Simulation summary

With r²SCAN on HSE06 geometries, we obtain for the Ga-Ti pair (GaZr–TiZr) in monoclinic ZrO2 (P21/c) (charge 0, spin 1/2, about C1 symmetry, nucleus: Zr with 7 O at 2.05 to 2.23 Å, 2.15 Å from the atom with the most spin) (remark: not checked against measurements; a lower, rearranged state exists) a quadrupole interaction constant eQV_zz/h for zirconium-91 of -30.5 MHz.
Calculations on the Al-Y pair (AlZr–YHf) in ZrHfO4 (Pc) (polar orthorhombic phase, Hf and Zr in alternate (001) planes, charge -1, spin 1/2, about C1 symmetry, nucleus: Zr with 7 O at 2.02 to 2.40 Å, 2.4 Å from the atom with the most spin) with HSE06 (remark: this charge is never the stable one) yield a quadrupole interaction constant eQV_zz/h for zirconium-91 of -36.2 MHz, an EFG asymmetry parameter η of 0.78, an integrated spin magnetization in the atom's Voronoi volume of -0.011 electrons, a net s-electron spin within the atom's projector augmented-wave sphere of -0.002 electrons and an atomic d spin population ρd (PAW sphere) of -0.007 electrons.